We ran r²SCAN on the point defect Y_{Ga}⁰ in Y₄Ga₂O (I4/mmm) (simulation box of 35 atoms) and found that its electronic DOS in a window of about ±0.4 eV centered on the Fermi energy is 0.576 states/eV per atom.
We ran GGA-PBEsol on the (100) facet of BeCdSn₂As₄ (I4̄) (d_slab = 11.6 Å) and found that its E_vac − E_VBM is 4.74 eV.
When a neutral In-on-Ga antisite in La3In3Ga (P-1) (28-atom cell) is calculated with r2SCAN+SOC, the electronic DOS in a window of about ±0.4 eV centered on the Fermi energy is 0.780 states/eV per atom.
We ran MACE-MPA-0 (machine-learned potential) on the (110) surface of MgSc3In2 (P4/mmm) (10.0 Å film) and found that its surface formation energy is 0.95 J m⁻².
When a thin film exposing the (110) face of FeIr₄Zn (thickness ~8 Å, Mn replacing the outermost Fe atoms) is calculated with BEEF-vdW, the electronic DOS in a window of about ±0.2 eV centered on the Fermi energy is 1.141 states/eV per atom, the degree of spin polarisation around EF is 4.44 % and the highest spin moment of any atom is 3.323 μ_B.
When the point defect V_{Bi}⁰ (site 2 of 2) in LiAgBi₂Se₄ (P2/m) (32-atom host supercell, chemical potentials taken from the elemental phases) is calculated with optB88-vdW (remark: doubtful: it includes the strain energy of another functional's geometry), the formation energy is 2.49 eV.
When Ir₇NiSn₄ (C2/m) is calculated with SevenNet-l3i5 (machine-learned potential), the ΔEf is -0.03 eV/atom.
When ordered LaSe₁.₅S₀.₅ (Imm2) is calculated with sX-LDA (remark: doubtful: it includes the strain energy of another functional's geometry), the E_mix (ref. LaSe₂ and LaS₂, both Immm) is 24.28 meV atom⁻¹.
We ran LDA on Ti₄Ru₂NiPtBi₄ (I4̄) and found that its conduction-band effective mass is 1.07 mₑ.
When the point defect Ta_{Te} in Fr₄TeO₅ (I4) (1 out of 4) is calculated with HSE06 (remark: doubtful: the cell's symmetry or starting geometry may have kept it from a lower structure), the calculated widest band gap in the vicinity of the Fermi level is 1.565 eV, the calculated gap between the highest occupied and lowest unoccupied levels is 1.133 eV and the highest spin moment of any atom is 0.268 μ_B.
When the (112̄0) facet of Mg₄Au₃Cu (R3̄m) (d_slab = 6.8 Å) is calculated with GGA-PBEsol, the calculated VBM–CBM gap is 0.00 eV.
When the point defect Snᵢ⁰ in Pb₃SnS₄ (Pmm2) (32-atom host supercell, chemical potentials taken from the elemental phases) is calculated with BEEF-vdW (remark: doubtful: it includes the strain energy of another functional's geometry), the formation energy is 3.65 eV.
We ran HSE06 on ScInGaN₃ (C2/m) and found that its calculated widest band gap in the vicinity of the Fermi level is 2.635 eV and its calculated gap between the highest occupied and lowest unoccupied levels is 2.635 eV.
When Hf₂Nb₂Ti₃C₇ (R3̄m) is calculated with mBEEF, the electronic DOS in a window of about ±0.4 eV centered on the Fermi energy is 0.199 states/eV per atom.
When a neutral Pd vacancy in Ca3Pd4Al4 (I-42m) (33-atom cell) is calculated with r2SCAN+D3(BJ), the electronic DOS in a window of about ±0.4 eV centered on the Fermi energy is 0.434 states/eV per atom.
We ran r²SCAN on the (100) facet of SrPdZnGe₂ (I4̄m2) (d_slab = 4.3 Å) and found that its surface formation energy is 0.95 J m⁻².
When the point defect Se_{O} in Ca₄NiO₆ (R3̄c) (1 out of 24) is calculated with r²SCAN (remark: doubtful: this method may have relaxed the cell to another structure than the given one), the highest spin moment of any atom is 0.777 μ_B.
When the point defect Neᵢ⁰ in Ag₂ZnSnS₂Te₂ (Fmm2) (32-atom host supercell, chemical potentials taken from the elemental phases) is calculated with r2SCAN+rVV10, the formation energy is 0.87 eV.
When Mg₄N₂HF (Imma) is calculated with optB88-vdW, the conduction-band effective mass is 0.75 mₑ.
When the (010) facet of Pt₂B (Fddd) (d_slab = 8.6 Å) is calculated with r²SCAN, the surface formation energy is 1.55 J m⁻².
When a neutral Ru-on-Y antisite in YRuPO (P4/nmm) (32-atom cell, from the pure elements) is calculated with MACE-MPA-0 (machine-learned potential), the formation energy is 8.15 eV.
When a neutral Zr vacancy (next to 3 N) in Zr4Sn2CN (P-3m1) (32-atom cell) is calculated with BLYP, the electronic DOS in a window of about ±0.4 eV centered on the Fermi energy is 0.425 states/eV per atom.
When Ba₃O (Cmme) is calculated with LDA, the electronic DOS in a window of about ±0.2 eV centered on the Fermi energy is 1.184 states/eV per atom.
We ran LDA on 1T-titanium diselenide and found that its electronic DOS in a window of about ±0.4 eV centered on the Fermi energy is 0.374 states/eV per atom.
When a thin film exposing the (110) face of MgZrZn₂ (around 12 Å in thickness) is calculated with LDA, the electronic DOS in a window of about ±0.2 eV centered on the Fermi energy is 0.560 states/eV per atom.
We ran GGA-PBEsol on the (100) facet of BaYBi (I4/mmm) (d_slab = 7.3 Å) and found that its electronic DOS in a window of about ±0.2 eV centered on the Fermi energy is 1.131 states/eV per atom.
We ran HISS on a free-standing 2D crystal of Sn₄PtS₈Se₂ (Cm) (1 ML) and found that its calculated Eg^dir is 2.359 eV.
When the point defect La_{Ba} in Ba₂Nb₅O₉ (P4/mmm) (1 out of 4) is calculated with HSE06, the substitutional energy is 0.40 eV.
When calcium tungstate (I4₁/amd) is calculated with HISS, the calculated VBM–CBM gap is 6.92 eV.
When the (100) surface of SrZn2InGa (I4mm) (8.8 Å film) is calculated with BEEF-vdW (remark: doubtful: it includes the strain energy of another functional's geometry), the surface formation energy is 0.74 J m⁻².
When the (112̄0) facet of Ti₂Ru₄PtAl₃ (R3m) (d_slab = 8.5 Å) is calculated with HSE12 (remark: doubtful: it includes the strain energy of another functional's geometry), the surface formation energy is 2.82 J m⁻².
We ran HSE06 on a neutral Ac vacancy in LiAcSbH (P3m1) (32-atom cell) and found that its calculated widest band gap in the vicinity of the Fermi level is 1.431 eV, its calculated gap between the highest occupied and lowest unoccupied levels is 0.000 eV, its total spin moment ms of the cell is 0.997 μ_B and its highest spin moment of any atom is 0.283 μ_B.